Simulation summary

* clean MgO(100) surface, etch step PF3(g) → F (on 2 Mg) + PF2 (on 2 Mg and 1 O), with the surface's Mg-O parted (PF3 breaking its P-F bond), 1.41 nm² cell: r2SCAN+rVV10 (remark: the saddle covers only a later part of the step; the saddle may be that of another motion) F-P distance at the transition state (a bond that the reaction breaks) 3.39 Å